Simulation summary

Calculations on Nb2P [Pnma] with r2SCAN yield a L* of 79, a redness (a*) of -1, a b* of 3 and a C*_ab of 3. Calculations on ScRhSi3 [Cmmm, no. 65] with r2SCAN yield a L* of 73, a redness (a*) of -1, a b* of -1 and a C*_ab of 1. With r2SCAN, we obtain for Y3Mg4Pd4 [Immm] a L* of 84, a redness (a*) of 1, a b* of 10 and a C*_ab of 10. Calculations on Pd5P2 [C2/c, no. 15] with r2SCAN yield a L* of 77, a redness (a*) of 1, a b* of 10 and a C*_ab of 10.